| Crystal | Method | Remark | Result |
|---|---|---|---|
| glassy Ge–Te (11 at.% Ge and 89 at.% Te) | r²SCAN with HSE06's shift | a learned potential made the glass | n(1550 nm) 4.910 |
| glassy Ge–Sb–Se (28 at.% Ge, 34 at.% Sb and 38 at.% Se) | r²SCAN+rVV10 | a learned potential made the glass | ρ 5.291 g cm⁻³; modulus of elasticity 30.8 GPa; mean coordination number (MCN) 2.97; average bond length 2.615 Å; E_form -0.0509 eV/atom |
| amorphous Hf53Y47 oxynitride with 22% N | r²SCAN+rVV10 | a learned potential made the glass | ρ 7.553 g cm⁻³; modulus of elasticity 129 GPa; average number of nearest neighbors per cation 6.05; average bond length 2.211 Å; E_form -3.30 eV/atom |
| amorphous Zn48In40Ga12 oxide | r²SCAN+rVV10 | a learned potential made the glass | ρ 6.150 g cm⁻³; modulus of elasticity 102 GPa; average number of nearest neighbors per cation 4.76; average bond length 2.055 Å; E_form -1.70 eV/atom |
| glassy Ge–Te–Se (9 at.% Ge, 21 at.% Te and 70 at.% Se) | r²SCAN+rVV10 | a learned potential made the glass | ρ 4.620 g cm⁻³; modulus of elasticity 14.2 GPa; mean coordination number (MCN) 2.25; average bond length 2.473 Å; E_form 0.0147 eV/atom |
| amorphous Zn54Ge30Mg9Ga7 oxide | r2SCAN | a learned potential made the glass | ε_s 12.1 |
| glassy LaSiZrOx (La:Si:Zr = 66:19:15) | r²SCAN+rVV10 | a learned potential made the glass | ρ 5.554 g cm⁻³; modulus of elasticity 83.6 GPa; average number of nearest neighbors per cation 6.34; average bond length 2.340 Å; E_form -3.62 eV/atom |
| amorphous Al37La33Hf30 oxynitride with 47% N | r²SCAN+rVV10 | a learned potential made the glass | ρ 6.412 g cm⁻³; modulus of elasticity 116 GPa; average number of nearest neighbors per cation 5.24; average bond length 2.206 Å; E_form -2.55 eV/atom |
| glassy HfYTaLaOx (Hf:Y:Ta:La = 40:28:27:5) | r²SCAN with HSE06's shift | a learned potential made the glass | calculated optical gap E_opt from Tauc extrapolation 5.03 eV; n(633 nm) 2.080 |
| amorphous Ge32Sb21Te47 | r²SCAN+D3 | a learned potential made the glass | calculated energy gap excluding band tails 0.96 eV |
| glassy Ge–As–Te–Se (36 at.% Ge, 13 at.% As, 23 at.% Te and 28 at.% Se) | r²SCAN+rVV10 | a learned potential made the glass | ρ 4.861 g cm⁻³; modulus of elasticity 23.8 GPa; mean coordination number (MCN) 2.86; average bond length 2.520 Å; E_form -0.0380 eV/atom |
| glassy AlTiOx (Al:Ti = 75:25) | r²SCAN with HSE06's shift | a learned potential made the glass | calculated optical gap E_opt from Tauc extrapolation 4.30 eV; n(633 nm) 1.891 |
| glassy TaScZrOx (Ta:Sc:Zr = 45:31:24) | r²SCAN+rVV10 | a learned potential made the glass | ρ 6.454 g cm⁻³; modulus of elasticity 116 GPa; average number of nearest neighbors per cation 6.11; average bond length 2.066 Å; E_form -3.40 eV/atom |
| glassy hafnium niobium oxide (Nb/(Hf+Nb) = 0.06) | r2SCAN | a learned potential made the glass | ε_s 18.8 |
| amorphous Co72B20Y8 | r2SCAN | a learned potential made the glass | ρ 7.659 g cm⁻³; mean coordination number (MCN) 11.8; average bond length 2.483 Å; E_form -0.0120 eV/atom |
| glassy Zr–Mo–B–N (63 at.% Zr, 22 at.% Mo, 5 at.% B and 10 at.% N) | r2SCAN | a learned potential made the glass | ρ 7.075 g cm⁻³; mean coordination number (MCN) 11.8; average bond length 3.003 Å; E_form -0.253 eV/atom |
| glassy Ge–Sb–Te–S (25 at.% Ge, 5 at.% Sb, 53 at.% Te and 17 at.% S) | r²SCAN with HSE06's shift | a learned potential made the glass; this method failed a lab check: Tauc gap, between like materials | calculated optical gap E_opt from Tauc extrapolation 0.831 eV |
| amorphous Si oxynitride with 37% N | r2SCAN | a learned potential made the glass | ε_s 5.67 |
| glassy Si–Te–Se (30 at.% Si, 59 at.% Te and 11 at.% Se) | r²SCAN+rVV10 | a learned potential made the glass | ρ 4.359 g cm⁻³; modulus of elasticity 16.3 GPa; mean coordination number (MCN) 2.63; average bond length 2.524 Å; E_form -0.0393 eV/atom |
| glassy In-Sn-Ga-O (cation ratio In:Sn:Ga = 49:40:11) | r²SCAN with HSE06's shift | a learned potential made the glass | n(633 nm) 2.098 |
| melt-quenched amorphous Mo–Si (61 at.% Mo and 39 at.% Si) | r2SCAN | a learned potential made the glass | ρ 7.827 g cm⁻³; mean coordination number (MCN) 12.2; average bond length 2.777 Å; E_form -0.113 eV/atom |
| glassy BZnTiOx (B:Zn:Ti = 50:39:11) | r²SCAN+rVV10 | a learned potential made the glass | ρ 3.673 g cm⁻³; modulus of elasticity 71.7 GPa; average number of nearest neighbors per cation 3.90; average bond length 1.737 Å; E_form -2.31 eV/atom |
| amorphous Al90Ti10 oxide | r²SCAN with HSE06's shift | a learned potential made the glass | calculated optical gap E_opt from Tauc extrapolation 4.36 eV; n(633 nm) 1.761 |
| amorphous Si17As6Se57Te20 | r²SCAN+rVV10 | a learned potential made the glass | ρ 4.193 g cm⁻³; modulus of elasticity 15.7 GPa; mean coordination number (MCN) 2.44; average bond length 2.411 Å; E_form -0.179 eV/atom |
| glassy Ga–As–Se–S (9 at.% Ga, 24 at.% As, 11.4 at.% Se and 55.6 at.% S) | r²SCAN+D3 | a learned potential made the glass | E_form -0.150 eV/atom |
| glassy Si-Ca-Sr-B-O-N (cation ratio Si:Ca:Sr:B = 54:20:16:10, N/(N+O) = 0.28) | r2SCAN | a learned potential made the glass | ε_s 9.43 |
| glassy Si-Al-O-N (cation ratio Si:Al = 95:5, N/(N+O) = 0.37) | r²SCAN+rVV10 | a learned potential made the glass | ρ 2.523 g cm⁻³; modulus of elasticity 117 GPa; average number of nearest neighbors per cation 3.96; average bond length 1.680 Å; E_form -2.14 eV/atom |
| amorphous Al54Hf30Zr16 oxide | r²SCAN+rVV10 | a learned potential made the glass | ρ 5.791 g cm⁻³; modulus of elasticity 147 GPa; average number of nearest neighbors per cation 5.44; average bond length 1.973 Å; E_form -3.45 eV/atom |
| amorphous Al40Zn39Sn21 oxide | r2SCAN | a learned potential made the glass | ε_s 12.6 |
| glassy Ge–As–Te (42 at.% Ge, 13 at.% As and 45 at.% Te) | r²SCAN+rVV10 | a learned potential made the glass | ρ 5.387 g cm⁻³; modulus of elasticity 29.0 GPa; mean coordination number (MCN) 2.99; average bond length 2.635 Å; E_form 0.0735 eV/atom |
| glassy TaScOx (Ta:Sc = 53:47) | r2SCAN | a learned potential made the glass | ε_s 20.9 |
| glassy zirconium titanium oxide (Zr0.91Ti0.09O2) | r²SCAN with HSE06's shift | a learned potential made the glass | calculated optical gap E_opt from Tauc extrapolation 4.67 eV; n(633 nm) 2.202 |